Calculated properties

compound & symmetry & system & method & remark & result \\
\hline
hydroxylated bixbyite Y₂O₃(111) surface with 3.1 bridging OH groups per nm² & - & C atom (in C2H6Al; bonded to 3 H and Al; C-Al 1.97 Å) of the adsorbed product of the step O-H* + AlMe3 → O-AlMe2* + CH4, coverage 0.52 per nm² & HSE06 ΔSCF on r²SCAN+rVV10 geometries & its lab check passed, but had no case like this; the product may have lower forms & core-level C 1s binding energy (from the vacuum level of the adsorbate-free surface, calibrated to one measured line) 286.99 eV \\
zinc blende ZnTe & - & Sb at the Te position (SbTe), charge -1, no free-carrier scattering & r²SCAN + T-matrix and Boltzmann transport & this method missed its lab check on dopants that give free carriers; the defect's scattering is probably a little low; the change in the bonds probably reaches beyond the atoms calculated & threshold defect concentration (lowering the lattice thermal conductivity at 300 K by 10%) 2.5e+20 cm⁻³ \\
α-cristobalite SiO2(101) with 4.9 single silanols per nm² & - & band of the O-H stretch of weakly hydrogen-bonded OH bonded to Hf (one mode per cell) at the reacting site after the step O-Hf(C5H5)(NMe2)(OH)* + H2O → O-Hf(C5H5)(OH)2* + HNMe2 (earlier: HfCp(NMe2)3 binds at O-H and loses NMe2 as HNMe2, then H2O replaces the grafted group's NMe2 with OH, releasing HNMe2), 1.6 nm² cell & DFT (PBEsol) & not checked against measurements; the product may have lower forms & infrared intensity (per cell, field normal to the surface) 47 km/mol \\
bare GaN(101̄0) surface & - & ordered monolayer of the phosphonic acid C11H23O3P (R-PO(OH)2 → RPO3H* + H*, R = undec-10-enyl, H* on a surface anion), 3.04 molecules per nm², 1 per cell & rev-vdW-DF2 & protons moved, so the layer isn't quite the equation's product & number of gauche bonds in the tails 0 per cell; mean number of bonds to the surface 2 per molecule; mean bond length from the molecule's O to the surface's Ga 1.85 Å \\
short-circuited metal-insulator-metal stack (metal: Mo(110), insulator: wurtzite Al₀.₆₇Sc₀.₃₃N(0001)) & - & 8 cation planes thick, ordered alloy with zigzag chains of the rarer cation, bcc Mo strained to fit the film, abrupt single-domain model, with Al in place of all the outermost cations at its top interface, polarized toward the top interface, planes counted from the interface that the polarization points away from & r²SCAN+rVV10 & not checked against measurements & mean cation Bader charge in cation plane 1 2.18 e; mean cation Bader charge in cation plane 2 2.23 e; mean cation Bader charge in cation plane 3 2.23 e; mean cation Bader charge in cation plane 4 2.22 e; mean cation Bader charge in cation plane 5 2.22 e; mean cation Bader charge in cation plane 6 2.22 e \\
amorphous In-Ga-Zn oxide (In:Ga:Zn = 3:2:1) & - & In atom (bonded to 5 O; 2.65 Å from the defect) at interstitial H (charge -1; as a hydroxyl; nearest metals Ga at 2.3 Å, In at 2.5 Å, Ga at 2.5 Å, In at 2.6 Å and In at 2.9 Å) & HSE06 on r²SCAN geometries & such values missed their lab check, which had only other elements; a learned potential made the glass; metals trap two of the electrons, and in HSE06 such forms are almost never as stable as charge +1; includes a lasting rearrangement of the glass & quadrupole coupling C_Q of ¹¹⁵In 168 MHz \\
hexagonal molybdenum(IV) telluride & - & Pt at the Mo position (PtMo) & DD-RSH-CAM & spin-orbit coupling matters here, and is left out; less sure for a partly filled d or f shell; a charge may not be stable & transition level above valence band (-1/-2) 1.03 eV; transition level below conduction band (-1/-2) 0.11 eV \\
single Zr atom adsorbed at an A-type, square-microfaceted step of Ir(111) & - & - & transition-state theory on PBEsol with r²SCAN+rVV10's prefactor & the same calculation in r2SCAN+rVV10 missed its lab check on barriers & rate per path of hopping on the terrace (25 °C) 520000 s⁻¹; rate per path of hopping on the terrace (100 °C) 1.2e+07 s⁻¹; rate per path of hopping on the terrace (250 °C) 4e+08 s⁻¹; rate per path of hopping on the terrace (400 °C) 2.8e+09 s⁻¹ \\
amorphous In-Ga-Zn-O (In:Ga:Zn = 3:1:1) & - & O atom (neighbours Zn at 1.89 Å (which has 4 O), In at 2.09 Å (5 O), In at 2.12 Å (5 O); 2.6 Å from the defect) at interstitial H (charge -1; as H on metal; nearest metals In at 1.9 Å, In at 2.0 Å, Zn at 2.7 Å, Ga at 2.9 Å and In at 3.4 Å) & DFT (r2SCAN) & such values missed their lab check; a learned potential made the glass; usually not the lowest form at this charge & quadrupole coupling C_Q of ¹⁷O 3.66 MHz; field-gradient asymmetry η 0.85 \\
a free-standing (010) film of 5 cation layers cut from monoclinic (P21/c) ZrO2 & - & bare & PBEsol on r²SCAN+rVV10 geometries & not checked against measurements & surface energy (mean of both faces) 1.34 J/m²; energy relative to the bulk monoclinic (P21/c) phase 448.6 meV per cation; magnitude of the difference between its faces' vacuum levels 0.00 eV \\
silyl-transfer reaction Co(CH₂CHCH₂)(CO)₃ + Si₂Cl₆ → Co(SiCl₃)(CO)₃ + SiCl₃CH₂CHCH₂ in the gas phase & - & - & transition-state theory with Eckart tunneling on r²SCAN-D4//ωB97X-D3(BJ) & not checked against measurements; part of the path wasn't followed, so the barrier may be higher & log10 of the rate constant in cm³ molecule⁻¹ s⁻¹ (100 °C, high-pressure limit) -45.8; log10 of the rate constant in cm³ molecule⁻¹ s⁻¹ (200 °C, high-pressure limit) -39.6; log10 of the rate constant in cm³ molecule⁻¹ s⁻¹ (300 °C, high-pressure limit) -35.4; log10 of the rate constant in cm³ molecule⁻¹ s⁻¹ (400 °C, high-pressure limit) -32.5 \\
wurtzite zinc(II) oxide & #186 & pair made of N at the O position and N at the O position (NO–NO), charge -1, Cs symmetry, local vibrational mode: the highest of 3, shared by the defect's N and N & RPBE at r²SCAN's lattice & its lab check passed, but had no case like this; may lie within the host's longitudinal optical band & harmonic wavenumber 613 cm-1 \\
glassy InGaZnO₄ & - & one Kr atom, at one cell's lowest site, centred 2.12 Å from the nearest atom of the undisturbed glass, closest contact Kr to Zn 2.74 Å & r²SCAN on r²SCAN+rVV10 geometries & not checked against measurements; a learned potential made the glass; bonds of the glass change & solution energy (from the free gas, negative if bound) 1.44 eV \\
H₃PO₄-promoted aqueous hydrolysis of SiF₃-H at the Si-H bond & - & 3 further explicit waters, etchant at 1 mol/L, associative path & ωB97M-V/SMD//B3LYP-D4 & this method missed its lab check & gas-phase electronic part of the Gibbs energy barrier at 25 °C 33.7 kJ/mol; continuum solvation part of the Gibbs energy barrier at 25 °C -3.4 kJ/mol; zero-point part of the Gibbs energy barrier at 25 °C -6.6 kJ/mol; thermal enthalpy part of the Gibbs energy barrier at 25 °C 1.0 kJ/mol; entropic (-TΔS) part of the Gibbs energy barrier at 25 °C 48.1 kJ/mol \\
wurtzite aluminium nitride & #186 & Re at the Al position (ReAl), net spin 1 μB at charge -1 and 0 μB at charge -2, in a metastable form at charge -1 & hybrid DFT (HSE06) & such values missed their lab check & emission width at 0 K (hole capture at charge -2) 0.46 eV \\
AlH₃F + RuF₄ → RuHF₄ + AlH₂F reaction with all species adsorbed on Al/Ru-terminated RuAl(110) & - & - & harmonic transition-state theory on RPBE//rev-vdW-DF2 & the path may rise further; only an estimate, as no saddle converged; further bonds break past the saddle & log10 of the forward rate constant in s⁻¹ (200 °C, per site at unit coverages) 11.4; log10 of the forward rate constant in s⁻¹ (300 °C, per site at unit coverages) 11.7; log10 of the forward rate constant in s⁻¹ (400 °C, per site at unit coverages) 11.9; log10 of the backward rate constant in s⁻¹ (300 °C, per site at unit coverages) 6.5 \\
hafnon (hafnium orthosilicate) & - & pair made of P at the Si position and P at the Si position (PSi–PSi), charge -1, spin 1/2, about C1 symmetry, nucleus: O with 1 P at 1.74 Å and 2 Hf at 2.15 to 2.24 Å, 1.74 Å from the atom with the most spin & hybrid DFT (HSE06) & this charge is never the stable one & principal ¹⁷O hyperfine value (smallest in size) -65.7 MHz; principal ¹⁷O hyperfine value (middle in size) -66.2 MHz; principal ¹⁷O hyperfine value (largest in size) -96.1 MHz; core-polarization part of the isotropic ¹⁷O hyperfine coupling 6.87 MHz \\
substitutional tin on an hafnium site in a-Hf₄₁Si₁₁N₄₈ & - & mean over sites & RPBE on r²SCAN geometries & not checked against measurements; a learned potential made the glass; some hops differ from the host atom's; sites were chosen for an easy hop of the host's atom & binding energy to a neighbouring Hf vacancy (positive if they attract) 0.15 eV \\
rutile-phase TiO₂ containing 1 P in place of Ti and 1 N in place of O per 16 formula units & - & lowest arrangement found, stress-free, space group Cm & r²SCAN+rVV10 & not checked against measurements; the rutile cell is partly reconstructed; the rutile cell can't hold a distortion that may lower it & share of O in the valence band edge 0.83; share of N in the valence band edge 0.12; share of Ti in the valence band edge 0.05; share of Ti in the conduction band edge 0.94; share of O in the conduction band edge 0.06 \\
gaseous ZnCl2 & - & name: zinc dichloride & G0W0@ωB97X-D3(BJ)//ωB97X-D3(BJ) & - & binding energy of occupied level 1 (counted from the highest, with levels of like energy grouped) 11.9 eV \\
fluorinated (111)-oriented slab of bixbyite In₂O₃ with 3.4 × 10¹⁴ fluorine atoms per cm² & - & ligand transfer F* + Al(CH3)3 → CH3* + AlF(CH3)2, which hands CH3 to a top In atom (originally bonded to 3 O and 3 F; already with 2 CH3 in place of as many F; already 2.7 Å from its original site), 1.78 nm² cell & HSE06-D3(BJ)//r²SCAN+rVV10 & r2SCAN+rVV10 missed its lab check on barriers; a higher saddle may lie on the way; other bonds change too & reverse barrier (from the adsorbed products) 2.42 eV \\
Ti₂AlC & #194 & Gaᵢ migration & DFT (r2SCAN) & - & magnetic moment of Ga (at the transition state) 0 μB; relaxation volume (at the transition state) 10.7 Å³; shortest Ga-Al distance (at the transition state) 2.32 Å; shortest Ga-Ti distance (at the transition state) 2.61 Å \\
wurtzite-structure CdS (P6₃mc) with an Al concentration of 1.2×10²¹ cm⁻³, i.e. 6.25% of the Cd replaced & - & periodic array of neutral dopants, at the undoped r2SCAN+rVV10 lattice, no spin-orbit coupling & LAK on r²SCAN geometries & not checked against measurements & shift of the valence band edge on doping (aligned at the host's cores) -0.057 eV; spectral weight kept by the valence band edge 80 %; share of the valence band edge on Al 0.1 %; shift of the conduction band edge on doping (aligned at the host's cores) -0.137 eV; spectral weight kept by the conduction band edge 96 %; share of the conduction band edge on Al 3.6 % \\
surface reaction Rh(cyclo[CCHCHCHCH])_ads → Rh_ads + cyclo[CCHCHCHCH]_ads on Rh(100) & - & - & rev-vdW-DF2 & the saddle has no imaginary mode on a rigid slab & Rh-C distance in the transition state (breaking bond) 2.97 Å; net Bader charge on the adsorbate in the transition state -0.28 e; zero-point correction to the forward barrier -0.01 eV \\
GaP (F-43m) with Te replacing 1.56% of the P atoms (3.9×10²⁰ cm⁻³) & - & periodic array of neutral dopants, at the undoped r2SCAN lattice, no spin-orbit coupling & DFT (r2SCAN) & not checked against measurements & number of free electrons per dopant 1 \\
near-interface oxygen vacancy in a-ZrO₂/a-Al₂O₃ & - & 1.8 Å into the amorphous ZrO2 from interface 1, total charge 0, reaction: the O vacancy + H2 → 2 H on its cations & DFT (r2SCAN) & one path at one site in one model; only H's modes are counted; not checked against measurements & zero-point correction to the forward barrier (with hydrogen) -0.083 eV; zero-point correction to the forward barrier (with deuterium) -0.059 eV; zero-point correction to the reverse barrier (with hydrogen) -0.046 eV; zero-point correction to the reverse barrier (with deuterium) -0.032 eV; zero-point correction to the reaction energy (with hydrogen) -0.038 eV; zero-point correction to the reaction energy (with deuterium) -0.027 eV \\
aqueous [Au(C3H3N2)2]⁻ & - & linear, singlet, ligand bound by 2 ring N; ligand, in any protonation state: pyrazole & ωB97M-V/SMD//B3LYP-D4 with 12 explicit outer waters & - & total intrinsic atomic orbital charge on the outer waters -0.30 e \\
product complex of the gas-phase protolysis Cu(P(CH3)3)Cp + HI → Cu(P(CH3)3)I + CpH & - & singlet & PBE0-D3(BJ)//ωB97X-D3(BJ) & not checked against measurements & enthalpy at 298 K relative to the separated reactants -134.4 kJ/mol \\
Ni2Al3 & P-3m1 & free-standing 0.8 nm thick (11-20) film, 4 atomic layers, 300 K, current along [1-100] & DFT (r2SCAN) & not checked against measurements & ballistic conductance per width 7.09 G₀/nm; ballistic conductance per cross-sectional area 0.687 ×10¹⁵ S/m²; ratio to the bulk's ballistic conductance per area 1.19; ratio to the bulk's conductivity (at the same constant relaxation time) 0.794 \\
amorphous In-Ga oxide (In:Ga = 1:5) & - & O atom (bonded to 3 Ga; 2.66 Å from the defect) at an O vacancy holding one H (charge -1; as H on metal; the missing O was bonded to 1 In and 2 Ga; nearest metals Ga at 1.4 Å, Ga at 1.6 Å, In at 2.4 Å, Ga at 2.8 Å and Ga at 3.4 Å) & LAK on r²SCAN geometries & such values missed their lab check; a learned potential made the glass; metals trap two of the electrons, and in HSE06 such forms are almost never as stable as charge +1 & quadrupole coupling C_Q of ¹⁷O 5.18 MHz \\
polar orthorhombic (Pca21) HfO₂ with Sc on 3.12% of the cation sites and P on 3.12% of the cation sites & - & stress-free, one quasi-random Hf30ScPO64 cell, single domain, axis 1 the long one and 3 along the polarization as counted from fluorite & hybrid DFT (HSE06) & not checked against measurements & elastic constant C11 327 GPa; elastic constant C22 382 GPa; elastic constant C33 380 GPa; elastic constant C23 130 GPa; elastic constant C13 97 GPa; elastic constant C12 124 GPa \\
CH3CHOH adsorbed on Ru(0001) precovered with 2.9 CH2CHCH2 per nm² & - & 1.02 nm² cell & rev-vdW-DF2 & this method missed its lab check on clean surfaces & formation energy (against CH4(g), H2O(g) and H2(g)) 1.43 eV; change in adsorption energy from the clean surface (positive if weaker) 0.20 eV \\